Simulation summary

Calculations on the etch step (*N)2SiF2 + HF(g) → (*N)SiF3 + *NH (HF breaking the Si-N back bond, with a neighbouring group of the surface as the proton's relay; once the site has reacted with 1 HF) on a-Si3N4 with 4.3 NH2/nm² and 4.3 NH/nm² (site: Si, initial bonds: F 1.59 Å, F 1.60 Å, N 1.72 Å, N 1.73 Å, bond broken: 1.73 Å, cell area: 1.16 nm²) with r2SCAN+rVV10 (remark: this method missed its lab check on barriers; its edge-sharing tetrahedra may be unusually reactive; one patch of a glass that a learned potential made; one site of one small amorphous model; the surface is metastable, as it has a lower form) yield a reaction barrier measured from the adsorbed initial state of 1.11 eV, a ΔE‡ measured from the separated reactants of 0.28 eV and an energy barrier for the reverse reaction of 1.64 eV. With r2SCAN+rVV10, we obtain for the reaction Ga-O + NH3 → Ga-NH2 + H-O of one molecule with one Ga-O bond in amorphous InGaZnO4 (at one 1.85 Å bond picked for a low product, with the attacked Ga bonded to 5 O, and the leaving O to 1 Ga and 2 In at angles of 97° and 150° to the bond) (remark: barely checked against measurements; a learned potential made the glass; other bonds change too; probably about 0.2 eV too low, to judge by coupled cluster on molecules; the search is unsure in glasses with a metal; includes the molecule's move from another atom, where it may react more easily; the attacked bond doesn't fully break) a barrier height from the molecule's lowest-energy configuration adjacent to the bond of 1.50 eV. With RPBE//r2SCAN+rVV10, we obtain for the reaction O-H* + O-AlCl2* → (O)2AlCl* + HCl (later ligand exchange; following O-H* + AlCl3 → O-AlCl2* + HCl; the grafted Al is bonded to one O and one OH of the surface) on hydroxylated (0001) slab of hexagonal La2O3 bearing 10.0 OH per square nanometer of surface (surface supercell of 1.20 nm²) (remark: r2SCAN+rVV10 missed its lab check on barriers; the initial surface has a lower form; the products lie above the transition state; the saddle covers only part of the step) an activation barrier of 0.31 eV. With HSE06-D3(BJ)//r2SCAN+rVV10 with a ωB97M-V cluster correction, we obtain for the etch step (*Ge)2(*GeH)GeH + N2O(g) → (*Ge)2GeH-O-*GeH + N2(g) (N2O inserting O into the Ge-Ge dimer bond) on Ge(100)-(2×1), with one H on each dimer atom (1.28 nm² cell) (remark: r2SCAN+rVV10 missed its lab check on barriers; a lower path may exist) a reaction barrier measured from the adsorbed initial state of 2.04 eV, a ΔE‡ measured from the separated reactants of 1.89 eV, a reverse barrier height measured from the adsorbed product state of 5.47 eV and an overall reaction barrier, taken as the greatest climb from any state to a later one on the energy profile including desorption of 2.04 eV. With r2SCAN+rVV10, we obtain for the etch step (*Si)2(*SiH)Si• + CHF3(g) → (*Si)2(*SiH)SiF + CHF2(g) (the dangling bond taking F from CHF3) on Si(100)-(2×1), with one H on each dimer atom (1.18 nm² cell) (remark: this method missed its lab check on barriers; semilocal DFT tends to lower or remove radicals' barriers) a reaction barrier measured from the adsorbed initial state of 1.18 eV, a ΔE‡ measured from the separated reactants of 0.98 eV, a reverse barrier height measured from the adsorbed product state of 1.56 eV and an overall reaction barrier, taken as the greatest climb from any state to a later one on the energy profile including desorption of 1.18 eV. Calculations on the reaction O-SiH3* + HCOOH → O-SiH2(O2CH)* + H2 (co-reactant's ligand exchange; following O-H* + SiH3(NiPr2) → O-SiH3* + HNiPr2; the grafted Si is bonded to one O of the surface) on α-cristobalite SiO2(101) slab with 4.9 single Si–OH groups per square nanometer of surface (simulation cell of area 1.63 nm²) with HSE06-D3(BJ)//r2SCAN+rVV10 with a CCSD(T) cluster correction (remark: r2SCAN+rVV10 missed its lab check on barriers) yield a ΔE‡ relative to the adsorbed reactants of 1.54 eV, an E(TS) − E(separated reactants) of 0.78 eV and an Ea,rev (from adsorbed products) of 1.73 eV. With r2SCAN on r2SCAN+rVV10 geometries, we obtain for the reaction Si-H + HBr → Si-Br + H2 of one molecule with one Si-H bond in amorphous hydrogenated silicon-rich nitride (SiN:H) with 13 atomic percent hydrogen (simulation cell Si52N56H16) (at a representative 1.48 Å bond, Si site with 1 H, 2 N and 1 Si, departing H bonded to 1 Si) (remark: barely checked against measurements; the glass is a bond-switching model; other bonds change too; probably about 0.2 eV too low, to judge by coupled cluster on molecules; the highest of 3 saddles; the molecule is no longer intact at the start; a higher saddle may lie on the way) a barrier height from the molecule's lowest-energy configuration adjacent to the bond of 1.91 eV. With HSE06-D3(BJ)//r2SCAN+rVV10, we obtain for the etch step SOCl2(g) → Cl (on 1 Ge) + SOCl (on 1 Ge and 1 O) (SOCl2 breaking its S-Cl bond) on clean rutile GeO2(110) surface (in-plane cell area of 1.07 nm²) (remark: not checked against measurements; sensitive to the slab's thickness) a reaction barrier measured from the adsorbed initial state of 0.27 eV, a ΔE‡ measured from the separated reactants of -0.80 eV, an energy barrier for the reverse reaction of 0.93 eV and an overall barrier height (largest energy of any state relative to any preceding state) of 0.27 eV. Calculations on the ligand transfer F* + SiCl4 → Cl* + SiFCl3, which hands Cl to a top Zr atom (originally bonded to 5 F and 3 O; already with 1 Cl in place of as many F) on fluorinated monoclinic ZrO2(-111), with 18.0 F per nm² (1.33 nm² cell) with r2SCAN+rVV10 (remark: this method missed its lab check on barriers; a higher saddle may lie on the way; the starting surface has a lower form; the surface is metastable, as it has a lower form) yield a reaction barrier with respect to the adsorbed reactant of 1.19 eV, an energy of the TS referenced to the separated reactants of 0.73 eV and an Ea,rev (from the adsorbed products) of 0.54 eV. Calculations on the etch step Br2(g) → Br (on 1 O) + Br (on 1 Ti) (Br2 breaking its Br-Br bond) on tetragonal SrTiO3(001) (clean, TiO2-terminated) (cell area 1.21 nm²) with RPBE//r2SCAN+rVV10 (remark: not checked against measurements; a lower path may exist) yield a reaction barrier with respect to the adsorbed reactant of 0.53 eV, an energy of the TS referenced to the separated reactants of 0.34 eV and an energy barrier for the back reaction of 0.23 eV. Calculations on the ligand transfer F* + Si(CH3)3(NMe2) → NMe2* + SiF(CH3)3, which hands NMe2 to a top Zn atom (originally bonded to 5 F) on (110) surface of ZnF2 (cell area 1.65 nm²) with HSE06-D3(BJ)//r2SCAN+rVV10 (remark: r2SCAN+rVV10 missed its lab check on barriers; a lower path may exist) yield a reaction barrier with respect to the adsorbed reactant of 1.46 eV, an energy of the TS referenced to the separated reactants of 0.00 eV, an Ea,rev (from the adsorbed products) of 0.36 eV and an effective barrier including desorption, defined as the largest rise from any state to a later state of 1.62 eV. Calculations on the ligand transfer Cl* + Htfac → tfac* + HCl (tfac = trifluoroacetylacetonate), which hands tfac to a top Hf atom (originally bonded to 4 O and 3 Cl) on chlorinated monoclinic HfO2(-111), with 9.2 Cl per nm² (1.31 nm² cell) with RPBE//r2SCAN+rVV10 (remark: r2SCAN+rVV10 missed its lab check on barriers; a higher saddle may lie on the way; a lower path may exist; includes the strain of a crowded layer) yield a reaction barrier with respect to the adsorbed reactant of 1.75 eV, an energy of the TS referenced to the separated reactants of 2.03 eV and an effective barrier including desorption, defined as the largest rise from any state to a later state of 2.03 eV. With rev-vdW-DF2//r2SCAN+rVV10, we obtain for the reaction OH* + NH3 → NH2* + H2O (surface group's replacement) on hydroxylated wurtzite ZnO(0001) (5.6 bridging OH nm⁻²) (surface supercell of 1.08 nm²) (remark: not checked against measurements; the polar slab has an unscreened field; the product isn't quite the equation's) an activation energy with respect to the adsorbed reactant of 0.38 eV, an apparent barrier referenced to separated reactants of -0.68 eV, an activation energy of the reverse reaction starting from the adsorbed products of 0.00 eV and an energetic span of the reaction path, desorption included (largest rise from any state to a later one) of 1.41 eV. Calculations on the reaction O-H* + ZnCl2 → O-ZnCl* + HCl (first ligand exchange) on hydroxyl-terminated β-Ga2O3(010), 5.8 terminal OH and 5.8 bridging OH per nm² (surface supercell of 1.37 nm²) with HSE06-D3(BJ)//r2SCAN+rVV10 (remark: r2SCAN+rVV10 missed its lab check on barriers; a higher saddle may lie on the way; a lower path may exist; the saddle covers only a later part of the step) yield an activation energy with respect to the adsorbed reactant of 1.37 eV. With r2SCAN+rVV10, we obtain for the etch step (*C)2(*CH)CH → the surface without it + CH2(g) (CH2 leaving, with its neighbour's H) on C(100)-(2×1):H diamond, singly H-terminated dimer atoms (cell area 1.01 nm²) (remark: this method missed its lab check on barriers; a spin crossing wasn't calculated; for the first to leave a perfect terrace; its electronic state is in doubt; no saddle was found; other bonds change too) an activation barrier of 10.44 eV. Calculations on the etch step *OH + *OH → *O + H2O(g) (H2O forming from OH and a neighbouring OH; once the site has reacted with 2 HCl) on α-Al2O3 (1-102) surface without adsorbates (in-plane cell area of 1.22 nm²) with RPBE//r2SCAN+rVV10 (remark: not checked against measurements; the initial surface may have a lower form) yield an energy barrier of 1.28 eV and a reverse barrier height measured from the adsorbed product state of 0.07 eV. With r2SCAN+rVV10, we obtain for the reaction C3H8(g) → CH(CH3)2* + H* (dissociative adsorption; CH(CH3)2 goes to the In adatom and H to the N rest atom) at an adatom and the nearest rest atom (bare In and bare N) on clean InN(000-1)-(2×2) with In adatoms (surface supercell of 1.30 nm²) (remark: this method missed its lab check on barriers; a spin crossing wasn't calculated) an activation energy with respect to the adsorbed reactant of 0.40 eV, an apparent barrier referenced to separated reactants of -0.04 eV, an activation energy for the back reaction of 2.25 eV and an energetic span δE, max(Ej − Ei) with state j after state i of 0.40 eV. Calculations on the reaction SiH2Cl2(g) + H* → SiH2Cl* + HCl(g) (exchange with a surface group; the molecule's Cl atom bonds to the surface group's H atom, and the rest of the molecule stays on the surface) at a surface N atom on H-covered AlN(000-1) (H on three top atoms in four, 1.00 nm² cell) with RPBE//r2SCAN+rVV10 (remark: not checked against measurements; a higher saddle may lie on the way) yield a ΔE‡ relative to the adsorbed reactants of 3.05 eV, an E(TS) − E(separated reactants) of 2.63 eV and an Ea,rev (from adsorbed products) of 1.89 eV. Calculations on the reaction O-H* + Si2Cl6 → O-Si(SiCl3)Cl2* + HCl (first ligand exchange; SiCl3 = trichlorosilyl) on hydroxylated anatase TiO2(001), with 4.7 terminal OH per nm² (1.28 nm² cell) with HSE06-D3(BJ)//r2SCAN+rVV10 (remark: r2SCAN+rVV10 missed its lab check on barriers; other bonds change too; the saddle may be that of another motion) yield an Ea from an intermediate of 0.55 eV, an apparent barrier referenced to separated reactants of -0.28 eV and an Eb,rev from an intermediate state of 0.56 eV. Calculations on the reaction PH3(g) → PH2* + H* (dissociative adsorption) at two neighbouring top atoms (bare Si and bare Si) on otherwise H-terminated 4H-SiC(0001) (surface supercell of 0.98 nm²) with rev-vdW-DF2//r2SCAN+rVV10 (remark: r2SCAN+rVV10 missed its lab check on barriers; a spin crossing wasn't calculated) yield an activation energy with respect to the adsorbed reactant of 0.07 eV and an activation energy for the back reaction of 2.16 eV. With HSE06-D3(BJ)//r2SCAN+rVV10, we obtain for the ligand transfer F* + GaCl3 → Cl* + GaFCl2, which hands Cl to a top In atom (originally bonded to 3 O and 3 F) on fluorinated bixbyite In2O3(111), with 3.4 F per nm² (1.78 nm² cell) (remark: r2SCAN+rVV10 missed its lab check on barriers; a higher saddle may lie on the way; the reagent may bind far more strongly at the surface's O) a reaction barrier with respect to the adsorbed reactant of 1.22 eV. With r2SCAN on r2SCAN+rVV10 geometries, we obtain for the reaction Ge-Se + NH3 → Ge-NH2 + H-Se of one molecule with one Ge-Se bond in GeSe glass (attack on Ge bonded to 4 Se, cleaving one typical 2.4 Å bond to Se that bridges 2 Ge at 98°) (remark: barely checked against measurements; a learned potential made the glass; other bonds change too; probably about 0.2 eV too low, to judge by coupled cluster on molecules; includes the molecule's move from another atom, where it may react more easily; a higher saddle may lie on the way) a barrier height from the molecule's lowest-energy configuration adjacent to the bond of 1.44 eV. Calculations on the reaction H2(g) + Cl* → H* + HCl(g) (exchange with a surface group; the molecule's H atom bonds to the surface group's Cl atom, and the rest of the molecule stays on the surface) at a surface Ga atom on otherwise clean 2×2 reconstruction of the GaAs(111)A face (co-adsorbed H on an adjacent As, slab supercell with 1.66 nm² surface area per side) with RPBE//r2SCAN+rVV10 (remark: not checked against measurements) yield an E_act, greatest rise from an energy minimum to a first-order saddle point of 1.05 eV, an apparent barrier referenced to separated reactants of 1.08 eV, an Eb,rev from an intermediate state of 0.54 eV and an energetic span of the reaction path, desorption included (largest rise from any state to a later one) of 1.08 eV. Calculations on the reaction NMe2* → MeN=CH2* + H* (ligand's decomposition on a metal; following HNMe2 → NMe2* + H) on bare Co(0001) (0.84 nm² cell) with RPBE//r2SCAN+rVV10 yield an activation barrier of 0.83 eV and an activation energy for the back reaction of 0.63 eV. Calculations on the reaction CoCp(CO)2 → Co(C5H5)(CO)* + CO* (dissociative adsorption) on pristine Au(111) surface (surface supercell of 1.16 nm²) with RPBE//r2SCAN+rVV10 (remark: r2SCAN+rVV10 missed its lab check on barriers) yield an activation energy with respect to the adsorbed reactant of 0.75 eV, an apparent barrier referenced to separated reactants of 1.58 eV, an activation energy for the back reaction of 0.19 eV and an energetic span δE, max(Ej − Ei) with state j after state i of 1.58 eV. Calculations on the reaction GaCl3(g) → GaCl2* + Cl* (dissociative adsorption; GaCl2 goes to the P atom and Cl to the In atom) at two bonded surface atoms (bare In and bare P) on clean InP(111)A-2×2 (1.80 nm² cell) with HSE06-D3(BJ)//r2SCAN+rVV10 (remark: r2SCAN+rVV10 missed its lab check on barriers) yield an activation energy with respect to the adsorbed reactant of 0.11 eV and an apparent barrier referenced to separated reactants of -2.25 eV. With r2SCAN on r2SCAN+rVV10 geometries, we obtain for the reaction Si-H + H2S → Si-SH + H2 of one molecule with one Si-H bond in amorphous SiC:H dielectric whose H atomic fraction is 42% (represented by Si40C44H60) (bond with min. ETS among those tested) (remark: barely checked against measurements; the glass is a bond-switching model; probably about 0.2 eV too low, to judge by coupled cluster on molecules) a barrier height from the molecule's lowest-energy configuration adjacent to the bond of 1.50 eV. With r2SCAN+rVV10, we obtain for the reaction Ta-N + NH3 → Ta-NH2 + H-N of one molecule with one Ta-N bond in amorphous Ta3N5 (at one 2.2 Å bond picked for a low transition state and for a low product, with the attacked Ta bonded to 6 N, and the leaving N to 3 Ta at angles of 94° and 172° to the bond) (remark: barely checked against measurements; a learned potential made the glass; other bonds change too; probably about 0.2 eV too low, to judge by coupled cluster on molecules; the search is unsure in glasses with a metal; next to no barrier is left with zero-point energy; the attacked bond doesn't fully break) a barrier height from the molecule's lowest-energy configuration adjacent to the bond of 0.03 eV. With HSE06-D3(BJ)//r2SCAN+rVV10, we obtain for the etch step *SnF + *O + HF(g) + H2O(g) → *SnF-F + *O-H + H2O(g), where F is shared with Sn and Sn (HF splitting its H-F bond over SnF and O, with H2O as the proton's relay) on fluorine-covered rutile SnO2(110) slab with 4.7 atop and 4.7 bridge-site F atoms per nm² (cell area 1.29 nm²) (remark: not checked against measurements; a barrierless path may exist; a higher saddle may lie on the way; sensitive to the slab's thickness; the products lie above the transition state; the saddle covers only a later part of the step) an Ea from the initial state of the path of 0.21 eV and an energy of the TS referenced to the separated reactants of -0.86 eV. Calculations on the ligand transfer F* + Hacac → acac* + HF, which hands acac to a top Sr atom (originally bonded to 7 F) on (111) surface of SrF2 (cell area 1.29 nm²) with rev-vdW-DF2//r2SCAN+rVV10 (remark: r2SCAN+rVV10 missed its lab check on barriers; a lower path may exist; the saddle may be that of another motion) yield a reaction barrier with respect to the adsorbed reactant of 0.97 eV, an energy of the TS referenced to the separated reactants of 0.25 eV, an Ea,rev (from the adsorbed products) of 0.14 eV and an effective barrier including desorption, defined as the largest rise from any state to a later state of 1.25 eV. With r2SCAN+rVV10, we obtain for the reaction Ti-O + NH3 → Ti-NH2 + H-O of one molecule with one Ti-O bond in TiSi2O6 glass (at one 1.82 Å bond in a linkage with Ti–O–Si angle 140°, chosen for a low saddle-point energy, nearest neighbours 6 O for the attacked Ti and 1 Si plus 1 Ti for the leaving O) (remark: barely checked against measurements; a learned potential made the glass; other bonds change too; probably about 0.2 eV too low, to judge by coupled cluster on molecules; the search is unsure in glasses with a metal; includes the molecule's move from another atom, where it may react more easily; the attacked bond doesn't fully break) a barrier height from the molecule's lowest-energy configuration adjacent to the bond of 1.15 eV. Calculations on the reaction AsH2C(CH3)3(g) + CH3* → AsHC(CH3)3* + CH4(g) (exchange with a surface group; the molecule's H atom bonds to the surface group's C atom, and the rest of the molecule stays on the surface) at a surface In atom at the trench's edge on otherwise clean InAs(001)-β2(2×4) surface (co-adsorbed H on an adjacent As, slab supercell with 2.96 nm² surface area per side) with rev-vdW-DF2//r2SCAN+rVV10 (remark: not checked against measurements) yield an activation energy with respect to the adsorbed reactant of 1.24 eV, an apparent barrier referenced to separated reactants of 0.47 eV and an activation energy of the reverse reaction starting from the adsorbed products of 1.43 eV.